According to DFT-r2SCAN, InGa₆Sb₇ in R3m (+2% uniaxial deformation along [112̄0]) (remark: doubtful: the gap is so narrow that the bands may be crossed or inverted) has a calculated minimum direct band gap of 0.081 eV.
According to DFT-HSE06, a free-standing 2D crystal of ZrPtS₂Se₂ (cell parameters taken from ZrSnS₂Se₂) (remark: doubtful) has a CBM depth below vacuum of 4.9 eV.
At the DFT-PBE level, In4AlP3As2 in R3m (-1.6% biaxial strain in the (0001) plane) shows a ΔE vs. the undeformed cell of 5.590 meV atom⁻¹ and an average in-plane normal stress (+ tensile, − compressive) of -2.147 GPa.
At the vdW-DF-C09 level, SrHfO2 in R3m shows a ΔEf of -2.7 eV/atom.
According to DFT-r2SCAN, a free-standing 2D crystal of ordered AlSe₀.₅S₀.₅ has a lowest q = 0 optical phonon frequency ν_opt (minus sign if imaginary) of 76.79 cm⁻¹.
According to DFT-PBEsol, a sheet of CdTeMoO6 (+1.5% uniaxial strain in its plane, at right angles to a shortest lattice vector) has a calculated minimum direct band gap of 3.213 eV.
At the AM05 level, ScBiFe₂O₆ in R3 (ferromagnetic (0001) sheets with alternating magnetization) shows a total magnetic moment per atom of 0.0 μ_B/atom.
According to PET-OMat-S+D3(BJ) (machine-learned potential), ordered ZnTe₀.₂₅Se₀.₇₅ in P4̄3m has a polycrystalline P-wave velocity of 4.141 km/s, a transverse sound velocity vt of the polycrystalline aggregate of 2.190 km/s and a Debye temperature from elastic constants of 252.6 K.